Computed values

With r²SCAN, we obtain for trigonal Al2Ti4CN (P-3m1, No. 164) a L* of 74, a CIELAB a* of -2, a CIE b* of -2 and a metric chroma C*_ab of 3.